DFT results

According to r2SCAN ΔSCF on r2SCAN+rVV10 geometries, a C atom (bonded to 3 H and Al; C-Al 1.96 Å) of intact adsorbed AlMe3 on clean (-111) face of HfO2 in the monoclinic phase (adsorbate coverage of 0.76 per nm²) (remark: not checked against measurements) has a chemical shift of the carbon 1s binding energy relative to carbon bound to 3 H and Al in vapour-phase trimethylaluminium of -1.45 eV, an initial-state component of the C 1s chemical shift with respect to C with one Al and 3 H neighbours in trimethylaluminium vapour of -0.53 eV and a final-state effect on the carbon 1s binding-energy shift relative to carbon bonded to 3 H and Al in gas-phase TMA of -0.92 eV.